Calculated properties

Q: What does HSE give for an As vacancy near the interface of HfO2 on In-terminated InAs(001) (1.9 Å into the InAs from interface 1, the upper cation-terminated (001) face of InAs against HfO2, at a site bonded to 4 In) (remark: one site in one model)?
A: The net spin moment (charge state -1) is 0.00 μB and the shortest distance across the vacancy, In-In (charge state -1) is 2.82 Å.

Q: What does HSE give for SiO2/Si(110) interface with a nearby oxygen vacancy (2.4 Å into the amorphous SiO2 from interface 1, at a site bonded to 2 Si) (remark: one site in one model)?
A: The net spin moment (charge state +2) is 0.00 μB and the shortest distance across the vacancy, Si-Si (charge state +2) is 5.05 Å.

Task: estimate the HSE result for N added to a regular C-C bond near the SiO2/4H-SiC polar-face interface (model 4) (1.1 Å into the 4H-SiC from interface 1, the Si face, (0001), of 4H-SiC against SiO2) (remark: one site in one model; the defect moves or rebonds away from this site).
Answer: net spin moment (charge state -1) 0.00 μB, length of the N atom's shortest bond, to H (charge state -1) 1.013 Å and intrinsic atomic orbital (IAO) charge of the N atom (charge state -1) -0.52 e

Q: What does HSE give for Cu on Si's site near the interface of pseudomorphic Si0.75Ge0.25 on Si(001) (2.0 Å into the Si0.75Ge0.25 from interface 1, at a site bonded to 4 Si) (remark: one site in one model)?
A: The net spin moment (charge state -2) is 1 μB, the length of the Cu atom's shortest bond, to Si (charge state -2) is 2.272 Å, the intrinsic atomic orbital (IAO) charge of the Cu atom (charge state -2) is 0.67 e and the largest Hirshfeld spin of one atom, on Cu (charge state -2) is 0.20 μB.

Q: What does HSE give for O vacancy in the vicinity of the a-Al2O3/a-HfO2 interface (0.9 Å into the amorphous HfO2 from interface 1, at a site bonded to 1 Al + 2 Hf) (remark: one site in one model; the defect moves or rebonds away from this site)?
A: The net spin moment (charge state +2) is 0.00 μB and the shortest distance across the vacancy, Hf-Hf (charge state +2) is 3.56 Å.

Q: What does RPBE-D3(0) on r2SCAN+rVV10 geometries give for one O2 molecule on free-standing graphene with a divacancy whose 4 rim atoms are replaced by N (at the transition state for passing through) (remark: the gas bonds to the opening on its way, and may stay there; the molecule splits and forms again on the way; the molecule can also react with the sheet)?
A: The net spin moment is 2 μB.

Q: What does HSE give for V_O–N complex near the a-HfO2/a-InGaZn4O7 interface (1.8 Å into the amorphous InGaZn4O7 from interface 1) (remark: one site in one model; the defect moves or rebonds away from this site)?
A: The net spin moment (charge state +5) is 0.00 μB, the length of the N atom's shortest bond, to O (charge state +5) is 1.212 Å and the intrinsic atomic orbital (IAO) charge of the N atom (charge state +5) is 0.35 e.

Task: estimate the HSE result for a near-interface V_Ga at SiO2/GaN(1-100) (6.2 Å into the GaN from interface 2, at a site bonded to 4 N) (remark: one site in one model).
Answer: net spin moment (charge state -1) 2 μB, shortest distance across the vacancy, N-N (charge state -1) 3.44 Å and largest Hirshfeld spin of one atom, on N (charge state -1) 0.74 μB

Task: estimate the HSE result for interstitial O near the a-HfO2/a-InGa3Zn2O8 interface (0.7 Å into the amorphous HfO2 from interface 1, bonded to 1 O at charge +2, bonded to 2 Hf + 2 Zn at charge -2) (remark: one site in one model).
Answer: net spin moment (charge state -2) 0.00 μB, length of the O atom's shortest bond, to Zn (charge state -2) 1.929 Å and intrinsic atomic orbital (IAO) charge of the O atom (charge state -2) -1.07 e

Task: estimate the HSE result for Cu on Ga's site with added H near the interface of amorphous SiO2 on amorphous InGaZnO4 (2.8 Å into the amorphous InGaZnO4 from interface 1) (remark: one site in one model).
Answer: net spin moment (charge state +1) 2 μB and largest Hirshfeld spin of one atom, on Cu (charge state +1) 1.04 μB

Task: estimate the HSE result for a single C-for-S substitution in a freestanding 2H-MoS2 monolayer strained in plane to εxx = εyy = +4% (remark: such sites, shapes and spins missed their lab check).
Answer: net spin moment (charge 0) 0.0 μB, distance from the C atom to its nearest neighbour, S (charge 0) 2.06 Å, Bader charge of the C atom (charge 0) -0.87 e, net spin moment (charge -1) 1 μB, distance from the C atom to its nearest neighbour, Mo (charge -1) 2.05 Å and Bader charge of the C atom (charge -1) -0.94 e

Task: estimate the HSE06+D3(BJ) result for substitutional W on the Hf site near the interface of amorphous HfO2 on monolayer WSe2 (2.7 Å into the amorphous HfO2 from interface 1, at a site bonded to 7 O) (remark: one site in one model).
Answer: net spin moment (charge state 0) 2 μB, length of the W atom's shortest bond, to O (charge state 0) 1.925 Å, intrinsic atomic orbital (IAO) charge of the W atom (charge state 0) 1.61 e and largest Hirshfeld spin of one atom, on W (charge state 0) 1.53 μB

Q: What does HSE give for a complex of one nitrogen vacancy and 2 hydrogen atoms near the interface of Al2O3 on GaN(0001) (6.2 Å into the GaN from interface 2, the N face, (000-1), of GaN against Al2O3) (remark: one site in one model)?
A: The net spin moment (charge state -1) is 0.00 μB.

Q: What does HSE give for a Si dangling bond (backed by two O and one Si) with added S near the interface of SiO2 on Si0.75Ge0.25(110) strained to Si (1.4 Å into the amorphous SiO2 from interface 1) (remark: one site in one model; the passivant also bonds to other atoms)?
A: The net spin moment (charge state 0) is 1 μB, the length of the S atom's shortest bond, to Si (charge state 0) is 2.133 Å, the intrinsic atomic orbital (IAO) charge of the S atom (charge state 0) is -0.37 e and the largest Hirshfeld spin of one atom, on Si (charge state 0) is 0.30 μB.

Q: What does HSE give for near-interface Ga vacancy in a pseudomorphic Al0.25Ga0.75N/GaN(0001) heterostructure (3.6 Å into the GaN from interface 1, the Ga face, (0001), of GaN against Al0.25Ga0.75N, at a site bonded to 4 N) (remark: one site in one model)?
A: The net spin moment (charge state 0) is 3 μB, the shortest distance across the vacancy, N-N (charge state 0) is 3.44 Å and the largest Hirshfeld spin of one atom, on N (charge state 0) is 0.70 μB.

Q: What does HSE give for an O vacancy with added Cl near the interface of Al2O3 on As-terminated In0.5Ga0.5As(001) (1.0 Å into the amorphous Al2O3 from interface 1, the upper As-terminated (001) face of In0.5Ga0.5As against Al2O3) (remark: one site in one model; the defect moves or rebonds away from this site)?
A: The net spin moment (charge state -1) is 0.00 μB, the length of the Cl atom's shortest bond, to Al (charge state -1) is 2.177 Å and the intrinsic atomic orbital (IAO) charge of the Cl atom (charge state -1) is -0.28 e.

Task: estimate the HSE result for an As vacancy near the interface of pseudomorphic In0.5Al0.5As on In0.5Ga0.5As(001) (2.2 Å into the In0.5Al0.5As from interface 1, at a site bonded to 2 Al + 2 In) (remark: one site in one model).
Answer: net spin moment (charge state +1) 0.00 μB and shortest distance across the vacancy, In-In (charge state +1) 3.07 Å

Task: estimate the HSE result for Ga_Al near the Al2O3/Al0.25Ga0.75N(0001) interface (2.8 Å into the amorphous Al2O3 from interface 1, the Ga face, (0001), of Al0.25Ga0.75N against Al2O3, at a site bonded to 6 O) (remark: one site in one model).
Answer: net spin moment (charge state 0) 0.00 μB, length of the Ga atom's shortest bond, to O (charge state 0) 1.855 Å and intrinsic atomic orbital (IAO) charge of the Ga atom (charge state 0) 1.11 e

Q: What does HSE give for Re on Sn's site in free-standing monolayer 1T-SnS2 (remark: such sites, shapes and spins missed their lab check)?
A: The net spin moment (charge 0) is 3 μB, the distance from the Re atom to its nearest neighbour, S (charge 0) is 2.43 Å, the Bader charge of the Re atom (charge 0) is 1.49 e, the net spin moment (charge -1) is 2 μB, the distance from the Re atom to its nearest neighbour, S (charge -1) is 2.40 Å and the Bader charge of the Re atom (charge -1) is 1.34 e.

Task: estimate the HSE06+D3(BJ) result for an O vacancy near the interface of amorphous SiO2 on monolayer MoS2 (3.5 Å into the amorphous SiO2 from interface 2, at a site bonded to 2 Si) (remark: one site in one model).
Answer: net spin moment (charge state +1) 1 μB, shortest distance across the vacancy, Si-Si (charge state +1) 4.47 Å and largest Hirshfeld spin of one atom, on Si (charge state +1) 0.67 μB

Q: What does HSE give for near-interface C_O plus H in an a-Al2O3/a-InGaZn4O7 stack (0.3 Å into the amorphous Al2O3 from interface 1) (remark: one site in one model)?
A: The net spin moment (charge state +4) is 1 μB and the largest Hirshfeld spin of one atom, on C (charge state +4) is 0.41 μB.

Q: What does HSE give for near-interface Ga vacancy in a pseudomorphic Al0.5Ga0.5N/GaN(0001) heterostructure (4.2 Å into the GaN from interface 2, the N face, (000-1), of GaN against Al0.5Ga0.5N, at a site bonded to 4 N) (remark: one site in one model)?
A: The net spin moment (charge state 0) is 3 μB, the shortest distance across the vacancy, N-N (charge state 0) is 3.44 Å and the largest Hirshfeld spin of one atom, on N (charge state 0) is 0.72 μB.

Q: What does HSE give for a Ge vacancy near the interface of GeO2 on Ge(001) (3.5 Å into the Ge from interface 1, at a site bonded to 4 Ge) (remark: one site in one model)?
A: The net spin moment (charge state -4) is 0.00 μB and the shortest distance across the vacancy, Ge-Ge (charge state -4) is 3.26 Å.

Task: estimate the HSE result for near-interface Sn_Ga plus F in an a-HfO2/a-InGaZnO4 stack (6.2 Å into the amorphous InGaZnO4 from interface 1) (remark: one site in one model).
Answer: net spin moment (charge state 0) 0.00 μB